{"formula": "tetragonal TiTaRu2", "sg": "P4/mmm", "case": "+1% biaxial strain in the (001) plane", "xc": "r²SCAN", "(001) out-of-plane strain [%]": -1.401}
{"formula": "tetragonal La2PdCuSb4", "sg": "P-4m2", "case": "-3% biaxial strain in the (001) plane", "xc": "PBEsol", "(001) out-of-plane strain [%]": 3.891}
{"formula": "tetragonal CaMgTa2N4", "sg": "I-4m2", "case": "-0.75% biaxial strain in the (001) plane", "xc": "PBE", "(001) out-of-plane strain [%]": 0.326}
{"formula": "YInN2", "sg": "P4/nmm", "case": "+0.75% biaxial strain in the (001) plane", "xc": "PBE", "(001) out-of-plane strain [%]": -0.576}
{"formula": "tetragonal Ta2Si3C5", "sg": "I-4m2", "case": "-0.8% biaxial strain in the (001) plane", "xc": "PBEsol", "(001) out-of-plane strain [%]": 0.738}
{"formula": "tetragonal TaW6", "sg": "I4/mmm", "case": "-0.75% biaxial strain in the (001) plane", "xc": "PBE", "(001) out-of-plane strain [%]": 0.602}
{"formula": "tetragonal ordered HgS0.5Te0.5", "sg": "P-4m2", "case": "+0.5% biaxial strain in the (001) plane", "xc": "r²SCAN", "(001) out-of-plane strain [%]": -0.737}
{"formula": "CuAu-ordered Ga0.5Al0.5As", "case": "-2% biaxial strain in the (001) plane", "xc": "PBE", "(001) out-of-plane strain [%]": 1.776}
{"formula": "NaYBi", "sg": "I4/mmm", "case": "-3% biaxial strain in the (001) plane", "xc": "PBE", "(001) out-of-plane strain [%]": 1.247}
{"formula": "tetragonal Pb2FeTaO6", "sg": "P4/mmm", "case": "+0.8% biaxial strain in the (001) plane", "xc": "PBEsol", "remark": "not the ground state", "(001) out-of-plane strain [%]": -0.881}
{"formula": "rutile TaO2", "sg": "P42/mnm", "case": "-0.5% biaxial strain in the (001) plane", "xc": "r²SCAN", "(001) out-of-plane strain [%]": 0.455}
{"formula": "CdSnSb2", "sg": "I-42d", "case": "+0.75% biaxial strain in the (001) plane", "xc": "r²SCAN", "(001) out-of-plane strain [%]": -0.824}
{"formula": "KInSe2", "sg": "I-42d", "case": "-2% biaxial strain in the (001) plane", "xc": "PBE", "(001) out-of-plane strain [%]": 4.747}
{"formula": "monoclinic WAsI", "sg": "Pm", "case": "-4.5% biaxial strain in the (001) plane", "xc": "r2SCAN+D3(BJ)", "(001) out-of-plane strain [%]": 2.156}
{"formula": "tetragonal LiCuIn2Se4", "sg": "I-4", "case": "-1.2% biaxial strain in the (001) plane", "xc": "PBE", "(001) out-of-plane strain [%]": 1.399}
{"formula": "tetragonal KLaSn2O6", "sg": "P4/mmm", "case": "+3% biaxial strain in the (001) plane", "xc": "r²SCAN", "(001) out-of-plane strain [%]": -1.621}
{"formula": "tetragonal VNbCN", "sg": "P4/mmm", "case": "-2.4% biaxial strain in the (001) plane", "xc": "PBEsol", "(001) out-of-plane strain [%]": 0.953}
{"formula": "tetragonal Fe8Co7Ni", "sg": "P4/mmm", "case": "-3% biaxial strain in the (001) plane", "xc": "PBE", "(001) out-of-plane strain [%]": 4.705}
{"formula": "Fe2Co3Ni3", "sg": "P-4m2", "case": "-2% biaxial strain in the (001) plane", "xc": "PBE", "(001) out-of-plane strain [%]": 2.389}
{"formula": "tetragonal NbAs", "sg": "I4_1md", "case": "+1.2% biaxial strain in the (001) plane", "xc": "PBEsol", "(001) out-of-plane strain [%]": -1.154}
{"formula": "orthorhombic BaSrZr2O6", "sg": "Amm2", "case": "+3.6% biaxial strain in the (001) plane", "xc": "PBEsol", "(001) out-of-plane strain [%]": -2.636}
{"formula": "tetragonal CsBrF", "sg": "I4/mmm", "case": "-1.5% biaxial strain in the (001) plane", "xc": "PBEsol", "(001) out-of-plane strain [%]": 0.681}
{"formula": "TiSiN", "sg": "I41md", "case": "-0.8% biaxial strain in the (001) plane", "xc": "PBE", "(001) out-of-plane strain [%]": 0.744}
{"formula": "tetragonal Ti2CN", "sg": "P4/mmm", "case": "+3% biaxial strain in the (001) plane", "xc": "PBEsol", "(001) out-of-plane strain [%]": -1.185}
{"formula": "tetragonal PdPb2", "sg": "I4/mcm", "case": "+1% biaxial strain in the (001) plane", "xc": "r²SCAN", "(001) out-of-plane strain [%]": -0.930}
{"formula": "tetragonal ordered Ta0.5Nb0.5Ga3", "sg": "P4/mmm", "case": "+1.5% biaxial strain in the (001) plane", "xc": "r²SCAN", "(001) out-of-plane strain [%]": -0.656}
{"formula": "tetragonal Ta2WMo2", "sg": "I4mm", "case": "+1.5% biaxial strain in the (001) plane", "xc": "PBEsol", "(001) out-of-plane strain [%]": -1.081}
{"formula": "ZnCu2", "sg": "I4/mmm", "case": "-1% biaxial strain in the (001) plane", "xc": "PBE", "(001) out-of-plane strain [%]": 1.788}
{"formula": "tetragonal PtPdAu6", "sg": "P4/mmm", "case": "+1.2% biaxial strain in the (001) plane", "xc": "PBE", "(001) out-of-plane strain [%]": -2.126}
{"formula": "tetragonal ordered In0.5Al0.5P", "sg": "P-4m2", "case": "+1% biaxial strain in the (001) plane", "xc": "PBE", "(001) out-of-plane strain [%]": -1.045}
{"formula": "tetragonal FeNiB2", "sg": "I-4m2", "case": "-3.6% biaxial strain in the (001) plane", "xc": "PBE", "(001) out-of-plane strain [%]": 3.697}
{"formula": "tetragonal Ba2TiSnO6", "sg": "P4/mmm", "case": "-1.5% biaxial strain in the (001) plane", "xc": "PBEsol", "(001) out-of-plane strain [%]": 1.038}